We ran GGA-PBEsol on the (001) surface of cotunnite-type MnF2 in Pnma (10.3 Å film) (remark: not the ground state; doubtful: the cells may differ in a second way, such as a distortion that only some of them made, so their differences needn't come from the stated change) and found that its calculated band gap is 1.58 eV. When bulk MnF2 (rutile, P42/mnm) is measured, the band gap is 9.0 eV.